| crystal | system | theory | remark | O 1s XPS peak position on a binding-energy scale zeroed at the adsorbate-free surface's vacuum level and calibrated with one measured line [eV] | O 1s relative binding energy (substrate line set to zero) [eV] |
|---|---|---|---|---|---|
| (101)-oriented α-cristobalite SiO2 with a single-silanol surface concentration of 4.9 × 10¹⁴ cm⁻² | O atom (in C8H21HfN2O; bonded to H and Hf; accepting an H bond from O) of the adsorbed product of the step O-Hf(NEt2)3* + H2O → O-Hf(NEt2)2(OH)* + HNEt2 (earlier: Hf(NEt2)4 binds at O-H and loses NEt2 as HNEt2), 0.61 nm⁻² coverage | PBEsol ΔSCF on r²SCAN+rVV10 geometries | its lab check passed, but had no case like this; the product may have lower forms | 537.07 | -0.87 |